* Sn2InSbTe5 [Cmc21], two-dimensional structure, 1-layer: vdW-DF-C09 electron affinity 4.11 eV
* Ga2PBi(110) surface [I-42d], slab thickness = 6.2 Å: DFT-r2SCAN electron affinity 4.60 eV
* WMoVSe6, v_Se^× center (next to 1 V and 2 W) in a sheet, 27-atom supercell: DFT-PBEsol (remark: doubtful) electron affinity 5.13 eV
* In5NP3As [Cm], (010) surface, 8.1 Å film: DFT (LDA) electron affinity 4.47 eV
* BiSb3Se4Te2, two-dimensional structure: DFT-HSE06 electron affinity 4.68 eV
* Ni2PtF8(001) surface [C2/m], slab thickness = 8.3 Å: r2SCAN+rVV10 (remark: not the ground state) electron affinity 5.39 eV
* Hf2TiS6, neutral S-on-Hf antisite in a sheet, 36-atom cell: r2SCAN+D3(BJ) (remark: doubtful) electron affinity 5.29 eV
* Al3AsSb2 [I-4m2], (100) surface, 6.4 Å film: TASK electron affinity 4.67 eV